First-principles data

YSe$_{2}$S (No. 63); vdW-DF3-opt2; density 5.32 g/cm3; energy relative to competing phases -39 meV atom⁻¹; N(E$_{F}$) 0.16 per eV per atom
Ra2H3Br (P-3m1); DFT-r2SCAN; density 6.13 g/cm3; energy relative to competing phases 1 meV atom⁻¹; cohesive energy E$_{c}$ 2.95 eV per atom
K$_{2}$Al$_{2}$Sb$_{2}$O$_{7}$ (No. 166); DFT-r2SCAN; density 3.50 g/cm3; energy relative to competing phases 25 meV atom⁻¹; cohesive energy E$_{c}$ 4.92 eV per atom
Cs$_{3}$Li$_{2}$GeAs$_{3}$ (No. 189); r²SCAN+rVV10; density 4.20 g/cm3; energy relative to competing phases 36 meV atom⁻¹; cohesive energy E$_{c}$ 2.71 eV per atom
NiAs-type RhBi; DFT-r2SCAN; density 12.32 g/cm3; cohesive energy E$_{c}$ 4.05 eV per atom; N(E$_{F}$) 0.591 per eV per atom; vs experiment: density 12.65 g/cm³ (pycnometric)
scheelite-type NaIO$_{4}$; rev-vdW-DF2; density 4.20 g/cm3; energy relative to competing phases 129 meV atom⁻¹; vs experiment: density 4.17 g/cm³
cubic BaZrO$_{3}$ (No. 221); DFT-r2SCAN; density 6.18 g/cm3; energy relative to competing phases -52 meV atom⁻¹; cohesive energy E$_{c}$ 6.85 eV per atom; vs experiment: density 6.23 g/cm³ (cubic perovskite, theoretical density)
defect chalcopyrite ZnIn$_{2}$Se$_{4}$; r²SCAN+rVV10; density 5.41 g/cm3; energy relative to competing phases -19 meV atom⁻¹; cohesive energy E$_{c}$ 3.28 eV per atom; vs experiment: density 5.44 g/cm³ (defect chalcopyrite)